Simulation summary

AlBr4Hg (space group P-1, triclinic) / r2SCAN+D3(BJ) / ΔHf -1.21 eV atom⁻¹
CoFe5GeMn (space group P2/m, monoclinic), P2/m order with 29% unlike pairs / SevenNet-0 (machine-learned potential) / ΔHf -0.10 eV atom⁻¹
As3In4P (space group Amm2, orthorhombic) / r2SCAN / ΔHf -0.38 eV atom⁻¹
F3GaNb (space group Pm-3m, cubic) / PBEsol (remark: doubtful: a missing or small moment may come from starting with too little spin, or none) / ΔHf -1.60 eV atom⁻¹
FeMnNi3Pt3 (space group C2/m, monoclinic) / HSE06 / ΔHf -0.53 eV atom⁻¹
Ca2ScSbO6 (space group Fm-3m) / PBEsol / ΔHf -2.64 eV atom⁻¹
Al2Ni (space group Pnma) / MACE-MPA-0 (machine-learned potential) / ΔHf -0.46 eV atom⁻¹
Ga3In2P4Sb (space group R3m, rhombohedral) / BEEF-vdW / ΔHf -0.24 eV atom⁻¹
FeTiV3Zr (space group R3m, rhombohedral) / RPA@r2SCAN / ΔHf -0.13 eV atom⁻¹
CdHg2Te4Zn (space group P-4m2, tetragonal) / HSE06 / ΔHf -0.43 eV atom⁻¹
Mg4Pd7PtZr4 (space group Cm, monoclinic) / SevenNet-0 (machine-learned potential) / ΔHf -0.69 eV atom⁻¹
S4SnV (space group P-3m1, trigonal) / MS-B86bl (remark: doubtful: it includes the strain energy of another functional's geometry) / ΔHf -0.47 eV atom⁻¹
Ge2Mg4PdRh (space group P-6m2, hexagonal) / PBEsol / ΔHf -0.50 eV atom⁻¹
NpS (space group Pm-3m, cubic) / PBEsol / ΔHf -0.94 eV atom⁻¹
MgSn (space group Pm-3m, cubic) / HSE06 / ΔHf -0.05 eV atom⁻¹
SrSc2HfO6 (space group P-6m2) / rMS-RPBEl (remark: doubtful: it includes the strain energy of another functional's geometry) / ΔHf -2.75 eV atom⁻¹
NaLiSn2Cl6 (space group R3) / HSE06 (remark: doubtful: it includes the strain energy of another functional's geometry) / ΔHf -1.36 eV atom⁻¹
CoGe2Pd3 (space group P3m1, trigonal) / PET-OMat-S (machine-learned potential) / ΔHf -0.30 eV atom⁻¹
TiCuNi3Al (space group Amm2) / PBEsol / ΔHf -0.40 eV atom⁻¹
Al7AsSb6 (space group I-4m2, tetragonal) / MS0 / ΔHf -0.30 eV atom⁻¹
AuLaPtZn2 (space group P4/nmm, tetragonal) / PET-MAD-S 1.6 (machine-learned potential) (remark: doubtful: it relaxed to a cell whose proportions differ from the given one's by over 8%) / ΔHf -0.76 eV atom⁻¹
Co3Nb4Ni3Ti2 (space group Pm, monoclinic) / HSE06 / ΔHf -0.03 eV atom⁻¹
Fe5Ir (space group Cmmm, orthorhombic) / MACE-MPA-0 (machine-learned potential) / ΔHf -0.02 eV atom⁻¹
C6Al2Cl10N2Te4 (space group P-1) / r2SCAN+rVV10 / ΔHf -0.57 eV atom⁻¹
CsI4MgRb (space group Cmcm, orthorhombic) / PBEsol / ΔHf -1.49 eV atom⁻¹
ZrGe5As8 (space group I-4) / r2SCAN / ΔHf 0.04 eV atom⁻¹
CGeSn (space group Ima2, orthorhombic) / LDA / ΔHf 0.66 eV atom⁻¹
As2CaCo2 (space group I4/mmm, tetragonal) / PBEsol / ΔHf -0.65 eV atom⁻¹
Br6NbRb2 (space group Fm-3m, cubic) / LDA (remark: doubtful: it includes the strain energy of another functional's geometry) / ΔHf -1.59 eV atom⁻¹
CoMn2Si (space group F-43m, cubic) / r2SCAN / ΔHf -0.20 eV atom⁻¹
Sr5Ga5Sn (space group P-6m2) / PET-MAD-S 1.6 (machine-learned potential) / ΔHf -0.60 eV atom⁻¹
Hf2ZrTi3Sn3 (space group Amm2) / r2SCAN+SOC / ΔHf -0.43 eV atom⁻¹